Within RPBE//rev-vdW-DF2, the reaction Mo(CH2CHCH2)Cp(CO)2* → Mo(CH2CHCH2)Cp(CO)* + CO* on Mo(110) precovered with 1.7 (Cp) per nm² (1.75 nm² surface supercell) (remark: an adsorbed state may be short-lived) is found to have an intrinsic activation energy of the surface step, from the adsorbed reactant of 0.46 eV.

Al(CH₃)F₂ adsorbed on the Al/Co-terminated CoAl(110) surface was studied in optB88-vdW//rev-vdW-DF2 (remark: the same calculation in rev-vdW-DF2 missed its lab check; some starts fell apart, so it may be short-lived), where its adsorption energy E_ads (negative = bound) equals -1.74 eV and its ΔE_form (ref. Al(s), CH₄(g), HF(g), H₂(g)) equals -4.09 eV.

AlMe3 adsorbed on bare hexagonal La2O3(0001) (molecularly adsorbed at 0.83 per nm²) was studied in RPA+rSE@PBEsol//r2SCAN+rVV10 (remark: not checked against measurements; counts from the monomer, though the vapour can be largely dimers), where its adsorption energy (negative if bound) equals -2.36 eV.

Within r2SCAN+rVV10, the reaction H* + H* → H2(g) (recombinative desorption) at the two atoms of one dimer (Ge-H and Ge-H) on otherwise clean Ge(001)-2×1 with an in-plane strain of −3.0% (surface cell area 2.41 nm²) (remark: other bonds change too; the surface rearranged as it relaxed) is found to have a ΔZPE‡ of -0.11 eV and a zero-point correction to ΔE_rxn, to the separated products of -0.13 eV.